Computed values

MgGeAs2 (space group #122) | HSEsol | calculated VBM–CBM gap: 1.57 eV
Sc3Al5O12 (scandium aluminum oxide) (space group #230) | PBE0 | calculated VBM–CBM gap: 6.65 eV